{"compound": "Nb5Se4", "space_group": "I4/m", "system": "substitutional Zn impurity at the Nb site (7-fold site), sublattice concentration 1/15", "method": "r²SCAN", "lattice parameter a [Å]": 9.886, "lattice parameter c [Å]": 3.514, "⟨d⟩ from the doped site to its 7 NNs [Å]": 2.692, "relative change in volume per atom [%]": 0.712}
{"compound": "ilmenite-type LiNbO3", "space_group": "R-3", "system": "B substituting for Li, 25% B", "method": "sX-LDA", "remark": "doubtful: the cells may differ in a second way, such as a distortion that only some of them made, so their differences needn't come from the stated change", "calculated maximum gap around the Fermi energy [eV]": 2.859, "calculated gap between the highest occupied and lowest unoccupied levels [eV]": 1.614, "measured": "undoped LiNbO3 (phase not stated): band gap 4.19 eV (6 K, indirect, optical absorption)"}